DFT results

Calculations on CrFeCN (P3m1) (1 + 1 superlattice) with GGA-PBE yield a formation energy per atom of 0.06 eV per atom.